Computed values

Calculations on a neutral oxygen vacancy (V_O) (next to 1 Mg, 1 Si and 2 Zn) in MgZn3Si2O8 in No. 44 (28-atom cell, from the pure elements) with HSE (remark: doubtful: it includes the strain energy of another functional's geometry) yield a formation energy of 5.48 eV. With HSE, we obtain for a neutral fluorine self-interstitial (F_i) in CsAgZrF6 in No. 149 (27-atom cell, from the pure elements) a formation energy of -0.73 eV. With AM05, we obtain for a neutral zinc vacancy (V_Zn) (site 2 of 4) in MgZn2S2Se in No. 156 (48-atom cell, from the pure elements) (remark: doubtful: it includes the strain energy of another functional's geometry) a formation energy of 3.89 eV. With r²SCAN, we obtain for a neutral Se interstitial in Cd4HgSSe4 in Imm2 (30-atom cell, from the pure elements) a formation energy of 1.45 eV.